DFT results

Crystal; Space group; Theory; Remark; Average distance from the Hf site to its 3 nearest neighbors [Å]
BaSc2HfO6; R32; DFT-PBE; doubtful; 2.001